Calculated properties

Task: estimate the r2SCAN result for Al vacancy (V_Al) diffusion in copper dialuminide (space group I4/mcm) (diffusion of a constituent element).
Answer: relaxation volume (in the lowest state) -3.7 Å³ and relaxation volume (at the transition state) -1.0 Å³

Task: estimate the rev-vdW-DF2 result for Hf(NEt2)4 adsorbed on bare Ru(0001) (molecular adsorption, coverage 0.63 nm⁻²) (remark: the same calculation in r2SCAN+rVV10 missed its lab check).
Answer: adsorption energy (negative if bound) -2.58 eV

Q: What does ωB97X-D3(BJ) give for the gas-phase reaction Ru(cymene) + Si(OH)4 → RuH(OSi(OH)3)(cymene) (second reactant: a molecular model of a silanol, in a model with no Si-H; surface modeled: silica; cymene: p-cymene)?
A: The Hirshfeld charge on the Ru in the product is 0.40 e.

Task: estimate the r²SCAN+rVV10 result for an isolated slab with 6 metal-atom layers built from bulk ferroelectric Pca21 ZrO2 in the (010) orientation (polar c axis, coverage of 1 H2O per 27 Å² on each face) (remark: not checked against measurements).
Answer: mean cation Bader charge in cation layer 1 (counted from the surface, mean of both faces) 2.64 e, mean cation Bader charge in cation layer 2 (counted from the surface, mean of both faces) 2.67 e and mean cation Bader charge in cation layer 3 (counted from the surface, mean of both faces) 2.68 e